Within PBEsol on HSE06 geometries, a native zirconium interstitial in baddeleyite (zirconium oxide) (charge +3, spin 1/2, about C1 symmetry, nucleus: Zr with 7 O at 2.01 to 2.26 Å, 2.96 Å from the atom with the most spin) (remark: hardly checked against measurements for such a metal; much of the isotropic part may be the PAW potential's error; the isotropic part is numerically unsure by about 3 MHz; the orbital term is left out, and may be large; the isotropic part lacks core polarization) is found to have an isotropic ⁹¹Zr hyperfine coupling a of 4.82 MHz.